{"formula": "Li4Pt21Cu14", "sg": "C2/m, #12", "xc": "r²SCAN", "density ρ [g/cm^3]": 15.55, "E_hull (compound itself excluded from the hull) [meV/atom]": 31, "cohesive energy per atom [eV per atom]": 4.88, "electronic DOS g(EF) [per eV per atom]": 0.45}
{"formula": "Ti16Ge8O47Se", "sg": "P1, #1", "case": "spin polarization neglected", "xc": "HSE", "E_f [eV per atom]": -2.62}
{"formula": "Hg3Cd8MoTe8Se4", "sg": "Cm", "case": "(100) surface", "xc": "r²SCAN+rVV10", "surface energy σ [J/m^2]": 0.31}
{"formula": "CaLa2SnO6", "sg": "P21/c, #14", "xc": "r²SCAN+rVV10", "bulk modulus [GPa]": 145}